Calculated properties

We ran r²SCAN+DMFT on the frontier bands at 600 K on Rb2CuBeCl6 (P2_1/m, #11) (bands: r2scan, kelvin: 600) and found that its instantaneous local moment along one axis by DMFT on the frontier bands is 1 μB.